Q: What does r²SCAN+U give for h-MnDyO$_3$?
A: The E$_{form}$ is -3.07 eV atom⁻¹.

Task: estimate the vdW-DF3-opt2 result for 3R-NbS$_2$.
Answer: E$_{form}$ -1.14 eV atom⁻¹
Experiment gives NbS2 (phase not stated) a formation enthalpy of -356 kJ/mol (298.15 K).

Task: estimate the DFT (r2SCAN) result for ordered In$_{0.5}$Al$_{0.5}$O (space group Fd-3m).
Answer: E$_{form}$ -2.15 eV atom⁻¹

Q: What does DFT (r2SCAN) give for Sc$_2$BiO$_2$ (space group I4/mmm)?
A: The E$_{form}$ is -2.78 eV atom⁻¹.

Task: estimate the DFT (r2SCAN) result for ZnSiO$_3$ (space group Pbcn).
Answer: E$_{form}$ -2.46 eV atom⁻¹
When ZnSiO3 (phase not stated) is measured, the formation enthalpy is -1260 kJ/mol (298 K).

Task: estimate the hybrid DFT (HSE06) result for Nb$_3$FrO$_8$ (space group P2$_1$/m).
Answer: E$_{form}$ -2.65 eV atom⁻¹

Q: What does hybrid DFT (HSE06) give for Be$_2$PoTe (space group I-42d)?
A: The E$_{form}$ is -0.34 eV atom⁻¹.

Task: estimate the hybrid DFT (HSE06) result for ceria (CeO2) (space group Fm-3m).
Answer: E$_{form}$ -3.47 eV atom⁻¹
In the lab, CeO2 (Fm-3m) shows a formation enthalpy of -1088.7 kJ/mol (cerianite, 298.15 K).

Q: What does r²SCAN+rVV10 give for Ni$_2$TaTeSe (space group Pnma)?
A: The E$_{form}$ is -0.51 eV atom⁻¹.

Task: estimate the DFT (r2SCAN) result for Ta$_2$Mg$_5$CaO$_2$N$_6$ (space group Pc).
Answer: E$_{form}$ -1.66 eV atom⁻¹

Task: estimate the DFT (r2SCAN) result for CdAs$_2$ (space group I4$_1$22).
Answer: E$_{form}$ -0.15 eV atom⁻¹
Experimentally, CdAs2 (I4122) has a formation enthalpy of -4.2 kcal/mol (298 K).

Q: What does rev-vdW-DF2 give for WSi$_4$As$_2$P$_4$ (space group P-6m2)?
A: The E$_{form}$ is -0.15 eV atom⁻¹.